## Ni₈Fe₃S₁₂ (P-31m)
r2SCAN results
formation enthalpy: -0.46 eV/atom